First-principles data

Formula & Symmetry & System & Method & Remark & Result \\
\hline
ZrO$_{2}$ (amorphous) & - & reaction Zr-O + H2S → Zr-SH + H-O of one molecule with one Zr-O bond, at one 2.18 Å bond picked as typical, with the attacked Zr bonded to 7 O, and the leaving O to 3 Zr at angles of 102° and 103° to the bond, at the transition state & r²SCAN+rVV10 & a learned potential made the glass; other bonds change too; the attacked bond doesn't fully break; a higher saddle may lie on the way & Bader charge of the attacked Zr 2.62 e; Bader charge of the leaving O -1.23 e; Bader charge of the molecule's S -0.35 e; Bader charge of the transferred H 0.28 e \\
solid Mn(C17H23)2 (C17H23 has SMILES CC(C)(C)c1c[c-](C(C)(C)C)c2ccccc12) & - & molecular crystal, space group P21/c, 4 formula units per primitive cell & rev-vdW-DF2 & this method missed its lab check on differences between like compounds; this functional's sublimation energies depend on the pseudopotentials & static sublimation energy (no vibrations) 160.6 kJ/mol; sublimation enthalpy at 298 K (estimated as the static energy minus 2RT) 155.6 kJ/mol; energy to separate the crystal into unrelaxed molecules 165.7 kJ/mol; energy change of a free molecule on relaxing from its shape in the crystal -5.1 kJ/mol \\
Ga$_{2}$SeTe bilayer of GaSe-type layers in AbbA BaaB stacking, the lower layer Se-Ga-Ga-Te and the upper Te-Ga-Ga-Se from the bottom & - & sites lettered from the bottom, anions in capitals & optB86b-vdW & not checked against measurements & interlayer shear mode of rigid layers 13.3 cm-1; interlayer breathing mode of rigid layers 23.8 cm-1 \\
amorphous multicomponent oxide with In, Ga and Zn cations in a mole ratio of 10:1:1 & - & O atom (bonded to 3 In and 1 Ga; 3.97 Å from the defect) at an O vacancy (charge +2; the missing O was bonded to 2 In and 1 Ga; nearest metals Ga at 1.3 Å, In at 2.4 Å, In at 2.5 Å, Zn at 2.9 Å and In at 3.3 Å) & DFT-r2SCAN & not checked against measurements; a learned potential made the glass; includes a lasting rearrangement of the glass; without the cell's charged background, about 0.2 eV higher per unit of positive charge; with the core hole its sign may differ & initial-state O 1s binding-energy shift (relative to its element's mean in the defect-free film) 0.31 eV; initial-state O 1s binding-energy shift (relative to the same atom without the defect) 0.16 eV \\
reaction Ru(tmm)(CO)3* → Ru(tmm)(CO)2* + CO* on Al-terminated RuAl(100) precovered with 16.1 H per nm² & - & 1.61 nm² cell, tmm: trimethylenemethane & rev-vdW-DF2 & this method missed its lab check on clean surfaces' barriers & activation barrier from the adsorbed reactant 0.30 eV; energy of the transition state relative to the gas-phase reactant -1.91 eV; energy of the transition state less that on the clean surface, both relative to the gas -0.74 eV \\
divanadium nitride & P$\bar{3}$1m, trigonal & Y diffusion by exchange with a vacancy, on V's site, paired with a vacancy of V & RPBE on r²SCAN geometries & not checked against measurements & solute-vacancy binding energy (positive if they attract) 0.98 eV \\
OH-terminated α-Al$_{2}$O$_{3}$(0001) with a bridging-OH coverage of 15.3 per nm² & - & reaction O-H* + O-TaCl4* → (O)2TaCl3* + HCl (later ligand exchange; following O-H* + TaCl5 → O-TaCl4* + HCl; the grafted Ta is bonded to one O and two OH of the surface), 1.37 nm² cell & r²SCAN+rVV10 & - & H-Cl distance at the transition state (a bond that the reaction forms) 1.44 Å; O-H distance at the transition state (a bond that the reaction breaks) 1.32 Å; Ta-Cl distance at the transition state (a bond that the reaction breaks) 3.39 Å; lower bound on the transition state's imaginary frequency 79 cm-1 \\
2H-aluminum nitride & - & N$_{\mathrm{i}}$-Y$_{\mathrm{Al}}$ associate, charge 0, spin 1/2, about Cs symmetry, nucleus: N with 1 N at 1.34 Å, 2 Al at 1.79 to 1.91 Å and 1 Y at 2.29 Å, part of the defect and with the most spin, mean of 2 alike & DD-PBE0 on HSE06 geometries & - & isotropic ¹⁴N hyperfine coupling a 11.2 MHz; axial ¹⁴N hyperfine coupling b (A∥ = a + 2b) 21.1 MHz; quadrupole coupling eQVzz/h of ¹⁴N -4.29 MHz; net spin on the atom (in its Voronoi cell) 0.397 electrons \\
rearranged form of bare monoclinic HfO2(001), then modified (O replaced by 2 Br: 0.9 per nm²) & - & recoil ejection of Br from the surface, kick along the outward normal to the Br atom, which has 3 Br-Hf bonds to the surface and lies 0.69 Å below the highest atom, 1.06 nm² cell at 0 K & r²SCAN molecular dynamics & not checked against measurements; from the kinematics of one elastic head-on hit from behind, so not a sputtering threshold & minimum He ion energy to give the threshold recoil 33.4 eV; minimum Ne ion energy to give the threshold recoil 9.42 eV; minimum Ar ion energy to give the threshold recoil 6.82 eV; minimum Kr ion energy to give the threshold recoil 6.07 eV; minimum Xe ion energy to give the threshold recoil 6.45 eV; minimum electron energy to give the threshold recoil 187 keV \\
a single W adatom on W(110) with Ir in a quarter of its top layer & - & - & RPBE & not checked against measurements; the added element's arrangement is assumed & hopping diffusion barrier in the easiest direction 1.455 eV; barrier for exchange with a surface atom 1.622 eV \\
HfHCpCl adsorbed on Hf/N-terminated HfN(100) & - & - & rev-vdW-DF2 & - & longest C-C bond length within the adsorbate 1.45 Å; Hf-Cl bond length within the adsorbate 2.49 Å; Hf-H bond length within the adsorbate 1.94 Å \\
α-quartz SiO2 & P3221 & F on O's site next to Zr on Si's site, charge 0, spin 1/2, about C1 symmetry, nucleus: F with 1 Si at 1.69 Å and 1 Zr at 2.24 Å, part of the defect, 2.24 Å from the atom with the most spin & r²SCAN on HSE06 geometries & this charge is never the stable one & net spin on the atom (in its Voronoi cell) 0.105 electrons \\